Computed values

clean Ni(111), ordered monolayer of the amine C18H39N (R-NH2 → RNH2*, R = octadecyl), 3.85 molecules per nm², 1 per cell by r²SCAN+rVV10 on rev-vdW-DF2 geometries (remark: this kind of calculation missed its lab check; such changes were mostly too negative) → change in work function on coating -2.73 eV
indium gallium oxide (amorphous, 2 In per 1 Ga), O atom (bonded to 2 In and 1 Ga; 3.75 Å from the defect) at interstitial H (charge +1; as a hydroxyl; nearest metals In at 2.4 Å, In at 2.4 Å, In at 2.7 Å, Ga at 2.7 Å and Ga at 2.9 Å) by LAK on r²SCAN geometries (remark: such values missed their lab check; a learned potential made the glass) → quadrupole coupling C_Q of ¹⁷O 3.53 MHz